Computed values

We ran VASP (PBE) on the TaC electrode on a bilayer dielectric of 2.1-nm-thick HfO2 and 0.5-nm-thick SiO2 with 3 nitrogen atom(s) in the oxygen plane and 3 ruthenium atom(s) in the contact plane and found that its gate-source threshold voltage is 0.286 V, its log10(JG) is -4.00 A/cm² and its effective work function (EWF) is 4.48 eV.
We ran VASP (PBE) on the TiC electrode on a dielectric bilayer of 1.8 nm HfO2 and 0.4 nm SiO2 with 1 aluminum, 2 nitrogen and 4 hafnium atoms in the capping, oxygen and contact planes respectively and found that its gate-source threshold voltage is -0.389 V, its sheet carrier concentration in the channel is 24.1 10¹²/cm² and its effective work function (EWF) is 3.80 eV.
When TiN electrode on a HfO2/SiO2 bilayer (1.8 nm/0.7 nm) with the oxygen plane missing 3 of its atoms, the contact plane missing 4 and the second plane containing 1 oxygen is calculated with VASP (PBE), the gate-source threshold voltage is -0.544 V, the log10(JG) is -0.325 A/cm², the sheet carrier concentration in the channel is 20.6 10¹²/cm² and the effective work function (EWF) is 3.66 eV.
When MoC on 2.5 nm HfO2 and 0.7 nm SiO2, cap plane with 2 Sc, contact plane with 1 Nb is calculated with VASP (PBE), the gate-source threshold voltage is 0.159 V, the log10(JG) is -6.37 A/cm², the sheet carrier concentration in the channel is 7.41 10¹²/cm² and the effective work function (EWF) is 4.37 eV.
We ran VASP (PBE) on the TaN electrode on a bilayer dielectric of 1.8-nm-thick HfO2 and 0.7-nm-thick SiO2 with 3 nitrogen atom(s) in the oxygen plane and found that its gate-source threshold voltage is 0.116 V, its log10(JG) is -3.09 A/cm² and its effective work function (EWF) is 4.32 eV.
We ran our DFT code (PBE) on the HfN-gated stack (high-k: 2.6 nm HfO2, IL: 0.5 nm SiO2) incorporating 1 C and 2 N (O plane), 3 Ga (contact plane), and 3 C and 1 empty site(s) (second plane) and found that its gate-source threshold voltage is -0.0452 V, its log10(JG) is -4.66 A/cm², its effective work function (EWF) is 4.16 eV and its interfacial work of separation is 5.82 J/m².
When NbC on 2.8 nm HfO2 and 0.6 nm SiO2 is calculated with our DFT code (r2SCAN), the gate-source threshold voltage is -0.524 V, the log10(JG) is -3.42 A/cm² and the effective work function (EWF) is 3.69 eV.